DFT results

Nb₂CS₂ [R3̄m], 2D sheet, 1L / PBE+D3(BJ) / density of states within about 0.2 eV of the Fermi level: 0.290 states/eV per atom